Simulation summary

| formula | symmetry | system | method | remark | result | experimental value |
|---|---|---|---|---|---|---|
| clean (110) surface of AlAs | - | reaction CBr4(g) → CBr3* + Br* (dissociative adsorption; CBr3 goes to the As atom and Br to the Al atom) at two bonded surface atoms (bare Al and bare As), 1.36 nm² cell | RPBE//r2SCAN+rVV10 | not checked against measurements | reactant adsorption energy (negative if bound) 0.31 eV; overall reaction energy, from the separated reactants to the product -1.31 eV | - |
| C$_{2}$H$_{5}$ adlayer on Al-terminated Al$_{3}$Ta(110) | - | 1.4 nm² cell | r2SCAN+rVV10//rev-vdW-DF2 | not checked against measurements; may be far too high, as forms that rebuild the surface were set aside | average formation energy per adsorbate at a coverage of 8.6 nm⁻², relative to gas-phase CH$_{4}$ and H$_{2}$ 1.82 eV | - |
| Cu (copper) | Fm$\bar{3}$m, cubic | (501) surface, unreconstructed, vicinal to (100) | RPBE on rescaled PBEsol geometries | not checked against measurements | surface energy per unit area 1.31 J/m² | Cu (fcc, Fm-3m): mean surface energy = 1.75 J/m² |
| SiH$_{2}$Cl$_{2}$(a) → SiHCl$_{2}$(a) + H(a) on the Si-terminated (112) face of the tetragonal polymorph of WSi$_{2}$ | - | - | RPBE//rev-vdW-DF2 | the reactant is unbound in this method, so this means little | E$_{TS}$ − E$_{IS}$, with the adsorbed reactant as initial state 0.31 eV | - |
| amorphous SnO2 | - | reaction Sn-O + HF → Sn-F + H-O of one molecule with one Sn-O bond, at one 1.93 Å bond picked for a low transition state, with the attacked Sn bonded to 5 O, and the leaving O to 2 Sn at an angle of 141° to the bond, before the molecule comes | r2SCAN+rVV10 | a learned potential made the glass | net atomic charge on the attacked Sn (Bader) 2.50 e; Bader charge q(O) of the leaving atom -1.24 e | - |
| an isolated pair of neutral Ti and Zr atoms | - | lowest electronic state found, spin-unrestricted | scalar-relativistic r2SCAN | - | net number of unpaired electrons at 1.8 Å 2; net number of unpaired electrons at 2 Å 2 | - |
| otherwise uncovered Si(001)-2×1 surface, one Ge atom buried just below the reacting site | - | reaction SiH2Cl* → SiH2* + Cl* (decomposition of an adsorbed fragment; the group's Cl moves to a surface Si atom that is three or more bonds from its site, and its Si atom bonds to a surface Si atom that is two bonds from its site) at the two atoms of one dimer (Si-SiH2Cl and Si-Cl), 2.36 nm² cell | rev-vdW-DF2//r2SCAN+rVV10 | not checked against measurements | ΔE$_{rxn}$, product at the best site found -0.80 eV | - |
| (110) rs-SrO/rs-BaO SL | - | 1 and 1 cation planes in turn, stress-free | r2SCAN+rVV10 | not checked against measurements | energy relative to 0.5 rock-salt SrO + 0.5 rock-salt BaO 106.6 meV per formula unit | - |